Simulation summary

HSE06+SOC gives mobile electrons in Cu3PO4 (copper(I) phosphate) (I-42m, tetragonal) a Seebeck coefficient α for a doping density of 1e+18/cm³ at 900 K of -528 μV K⁻¹, a Seebeck coefficient α for a doping density of 1e+19/cm³ at 900 K of -334 μV K⁻¹ and a Seebeck coefficient α for a doping density of 1e+20/cm³ at 900 K of -153 μV K⁻¹.